Calculated properties

crystal & space group & method & volume [Å³/atom] \\
\hline
LaAl & Cmcm & revPBE & 27.1 \\
CeIr2 & Fd-3m & RPBE & 18.8 \\